hydroxylated (0001) surface of α-Al2O3 with a bridging OH density of 15.3 nm⁻², Al atom (bonded to 3 C, and to O of the surface) of intact adsorbed Al(iBu)3, coverage 0.73 per nm² | PBEsol ΔSCF on r2SCAN+rVV10 geometries (remark: not checked against measurements) | core-level Al 2p3/2 binding-energy shift (relative to Al bonded to 3 C in gaseous Al(iBu)3): -2.05 eV
NH2/NH3-terminated AlN(0001) (3:1, one adsorbate on each top Al atom), Al atom (bonded to 3 C, and to N of the surface) of intact adsorbed AlEt3, coverage 1.00 per nm² | HSE06 ΔSCF on r2SCAN+rVV10 geometries (remark: its lab check passed, but had no case like this; the slab has an unscreened polarization field; the slab's own field lowers the top's lines by roughly 0.55 eV against the substrate's) | Al 2p3/2 binding energy shift relative to the substrate peak: -1.29 eV
α-cristobalite SiO2(101) with 4.9 single silanols per nm², Al atom (in C2H6Al; bonded to H and C, and to 2 O of the surface) of the adsorbed product of the step O-AlEt2* → O-AlHEt* + CH2=CH2 (earlier: AlEt3 monomer binds at O-H and loses Et as C2H6), coverage 0.61 per nm² | r2SCAN ΔSCF on r2SCAN+rVV10 geometries (remark: not checked against measurements; the product may have lower forms) | Al 2p3/2 CLS (reference: Al coordinated to 3 C in a free Et3Al molecule): 0.29 eV | initial-state part of the Al 2p3/2 shift (relative to Al bonded to 3 C in gaseous AlEt3): 0.78 eV | final-state (screening) part of the Al 2p3/2 shift (relative to Al bonded to 3 C in gaseous AlEt3): -0.49 eV